DFT results

A sheet of WSSe (space group R3m) (4 layers) was studied in RPBE (remark: doubtful), where its ionization potential equals 3.20 eV.

A neutral Cl-site vacancy (V_Cl) in cesium silver indium chloride double perovskite (space group #225) (30-atom cell, from the pure elements) was studied in DFT (PBEsol), where its defect formation energy equals 2.37 eV.

Within hybrid DFT (HSE06), the (010) surface of SnGeSb2Te5 (space group Cm) (12.4 Å film) is found to have a computed smallest direct gap of 0.797 eV.

Nb<sub>2</sub>WTaMo (space group Amm2, no. 38) was studied in DFT (PBE), where its density of states within about 0.4 eV of the Fermi level equals 0.792 states/eV per atom and its energy of mixing from Nb2WMo2 and Nb2WTa2 in the Fmm2 structure equals -61.29 meV/atom.

The (11-20) face of PtCu (space group P-6m2, no. 187) (t<sub>film</sub> = 4.1 Å) was studied in DFT (PBE), where its mean distance to the nearest neighbour equals 2.544 Å, its distance between the film's outermost nuclei equals 2.618 Å and its shortest distance between two atoms equals 2.455 Å.

Within PBE+D3(BJ), an isolated sheet of CdCl<sub>2</sub> (space group P-4m2, no. 115) (5 monolayers) is found to have an electron affinity of 4.72 eV.

Within hybrid DFT (HSE06), YSc4N5 (space group C2/m) is found to have a computed band gap of 0.97 eV.

The (111) face of β-Co (t<sub>film</sub> = 10.0 Å) was studied in DFT (PBE) (remark: doubtful), where its work function equals 5.22 eV. Experiment gives Co (fcc, Fm-3m) a work function of 5 eV.

rock-salt HgTe (space group Fm-3m) was studied in DFT (PBEsol), where its computed band gap equals 0.00 eV. Experiment gives HgTe (zincblende, F-43m) a band gap of 0.0 eV (298 K, zero-gap, direct).

V<sub>H</sub><sup>0</sup> in Ca<sub>2</sub>AsH (space group P4/mmm, no. 123) (pure-element reservoirs, 32-atom supercell) was studied in SevenNet-0 (machine-learned potential), where its defect formation energy equals 0.80 eV.

Within PBE+D3(BJ), the (100) surface of LiBeP (space group P4/nmm) (5.4 Å film) is found to have an electron affinity of 3.70 eV.

Within SevenNet-l3i5 (machine-learned potential), the (110) face of AgCuO<sub>4</sub> (space group Imma, no. 74) (t<sub>film</sub> = 4.1 Å) is found to have a surface energy of 0.06 J/m².

Within revPBE, the (010) face of Y<sub>2</sub>AlSnSi<sub>2</sub> (space group C2/m, no. 12) (t<sub>film</sub> = 8.3 Å) is found to have a computed band gap of 0.00 eV.

A vanadium substitutional on Ta in TaNb<sub>2</sub>N<sub>3</sub> (space group P-6m2, no. 187) (site fraction 1/4) was studied in DFT (PBEsol), where its lattice constant a equals 2.917 Å, its lattice constant c equals 8.532 Å, its mean distance from the doped site to its 6 nearest neighbours equals 2.174 Å and its change in volume per atom equals -1.609 %.

The (110) face of CsCl-type ScAg (t<sub>film</sub> = 7.2 Å) was studied in DFT (PBEsol), where its work function equals 3.60 eV.

Al5InP6 (space group P31m) was studied in DFT (PBE), where its mean electron mass equals 0.34 electron masses.